Computed values

[HSE] Al2Tl2SSe3 (P3m1): ΔE_f = -0.79 eV per atom
[GGA-PBEsol] Th2NBiO (P3m1): ΔE_f = -2.02 eV per atom
[SevenNet-0 (machine-learned potential)] Pt2CuZn (Pmm2): ΔE_f = -0.25 eV per atom
[LDA] Sc2NiP (Amm2): ΔE_f = -1.10 eV per atom
[PET-OMAD-S (machine-learned potential)] TiNb2Pt (Ama2): ΔE_f = -0.53 eV per atom
[SOGGA11] Fe2InPb (Imm2): ΔE_f = 0.05 eV per atom
[r²SCAN] IrRhCdPb (F-43m): ΔE_f = 0.11 eV per atom
[r²SCAN] Ag3Cu (P4/mmm): ΔE_f = 0.06 eV per atom
[LAK] Cs4MoWO4S4 (C2) (remark: doubtful: it includes the strain energy of another functional's geometry): ΔE_f = -1.87 eV per atom
[MS2] LiSr2NSe (P4/mmm): ΔE_f = -1.18 eV per atom
[r2SCAN+D4] Rb4KH5 (R-3m): ΔE_f = -0.30 eV per atom
[LAK] Ca2MgSe3 (Immm): ΔE_f = -1.89 eV per atom
[r2SCAN+D3(BJ)] La2CuZn (R3m): ΔE_f = -0.18 eV per atom
[GGA-PBEsol] Ga2AlB2Sb5 (R3m): ΔE_f = 0.23 eV per atom
[GGA-PBEsol] MgHgS2 (R-3m): ΔE_f = -0.75 eV per atom
[r²SCAN] Ba2CuZnGa2 (P-6m2): ΔE_f = -0.29 eV per atom
[PET-MAD-S 1.6 (machine-learned potential)] Ta5Pt (Cmmm): ΔE_f = -0.22 eV per atom
[GGA-PBEsol] Pd2CuAl3 (P4/mmm): ΔE_f = -0.68 eV per atom
[BEEF-vdW] Ga3AsSe3Te3 (R3m): ΔE_f = -0.22 eV per atom
[optPBE-vdW] CaIr2SiGe (I4mm): ΔE_f = -0.78 eV per atom
[HSE] Cd3SnS3Se (R3m): ΔE_f = -0.56 eV per atom
[HSE] B2 PdAl: ΔE_f = -1.05 eV per atom; vs experimental value: PdAl (phase not stated): formation enthalpy -180 kJ/mol
[vdW-DF-cx] Sc3Ni2Zn (P4/mmm) (remark: doubtful: it includes the strain energy of another functional's geometry): ΔE_f = -0.50 eV per atom
[r²SCAN] NaCdClBr2 (P21/m): ΔE_f = -1.52 eV per atom
[GGA-PBEsol] V2NiSi2 (P4/mbm): ΔE_f = -0.51 eV per atom
[TM] ordered BeSe0.75S0.25 (Amm2): ΔE_f = -0.79 eV per atom
[GGA-PBEsol] PbNi2Sn2O7 (I4/mmm) (remark: not the ground state): ΔE_f = -1.15 eV per atom
[vdW-DF-cx] LiZrIrSi (F-43m): ΔE_f = -0.82 eV per atom
[SevenNet-l3i5 (machine-learned potential)] LiLuZn (P-62m): ΔE_f = -0.21 eV per atom
[MS-PBEl] CuAlBr4 (I-4) (remark: doubtful: it includes the strain energy of another functional's geometry): ΔE_f = -0.85 eV per atom
[GGA-PBEsol] YInCu2Te4 (P2/m): ΔE_f = -0.46 eV per atom
[r²SCAN] CuAgIn (Cc): ΔE_f = 0.02 eV per atom